Ba2LaTaO6 (C2/m), Cs substituting for Ba, 1 in 8 / PBEsol / total spin magnetic moment of the cell: 0.993 μB / highest spin magnetic moment among all atomic sites: 0.055 μB
Al2 Ca1 Ni3 (P6/mmm, no. 191), Sr_Ca center, 1-in-6 replacement / r2SCAN / energy of substitution: 0.55 eV